Simulation summary

Formula & Space group & Theory & Result & measured \\
\hline
Ta5Ni2Ge3 & P21/m, no. 11 & r2SCAN & crystallographic density Dx 13.31 g cm⁻³; decomposition energy (negative if stable) 85 meV/atom; E_coh 6.41 eV/atom; density of states at the Fermi level 0.51 per eV per atom & - \\
Ba3TiTc2O9 & P4/mmm & r2SCAN & crystallographic density Dx 6.82 g cm⁻³; decomposition energy (negative if stable) -1 meV/atom; E_coh 6.01 eV/atom & - \\
RhVO4 & P21, no. 4 & r2SCAN & crystallographic density Dx 5.96 g cm⁻³; decomposition energy (negative if stable) -36 meV/atom; E_coh 5.43 eV/atom & - \\
LiPO3 & Pbcm, no. 57 & r2SCAN & crystallographic density Dx 2.41 g cm⁻³; decomposition energy (negative if stable) 17 meV/atom; E_coh 5.14 eV/atom & LiPO3 (monoclinic, P2/c): density = 2.461 g/cm³ \\
Ba2LaTaO6 & I4/m, no. 87 & r2SCAN & crystallographic density Dx 7.09 g cm⁻³; decomposition energy (negative if stable) -30 meV/atom; E_coh 6.68 eV/atom & - \\
Cu2Co3O8 & C2/m, no. 12 & r2SCAN & crystallographic density Dx 5.87 g cm⁻³; decomposition energy (negative if stable) 27 meV/atom; E_coh 4.43 eV/atom; density of states at the Fermi level 0.29 per eV per atom & - \\
ThFeNi2Pt2 & Cm & r2SCAN & crystallographic density Dx 13.74 g cm⁻³; decomposition energy (negative if stable) 183 meV/atom; E_coh 5.75 eV/atom; density of states at the Fermi level 0.48 per eV per atom & - \\
BaSO4 & F-43m & r2SCAN & crystallographic density Dx 4.00 g cm⁻³; decomposition energy (negative if stable) 152 meV/atom; E_coh 5.03 eV/atom & BaSO4 (Pnma): cohesive energy = 2929 kJ/mol (298.15 K, enthalpy of atomisation at 298 K); BaSO4 (barite, Pnma): density = 4.5 g/cm³ (pure) \\
LuHf4Ga4As & Pmmn, no. 59 & r2SCAN & crystallographic density Dx 10.68 g cm⁻³; decomposition energy (negative if stable) 26 meV/atom; E_coh 5.20 eV/atom; density of states at the Fermi level 0.37 per eV per atom & - \\
CaNiSn3 & I4mm, no. 107 & r2SCAN & crystallographic density Dx 6.37 g cm⁻³; decomposition energy (negative if stable) 55 meV/atom; E_coh 3.66 eV/atom; density of states at the Fermi level 0.32 per eV per atom & - \\
LuAuO2 & R-3m & r2SCAN & crystallographic density Dx 10.74 g cm⁻³; decomposition energy (negative if stable) 58 meV/atom; E_coh 5.78 eV/atom & - \\
vacancy-ordered double perovskite Rb2SnCl6 & Fm-3m, no. 225 & r2SCAN & crystallographic density Dx 3.17 g cm⁻³; decomposition energy (negative if stable) -143 meV/atom; E_coh 3.15 eV/atom & - \\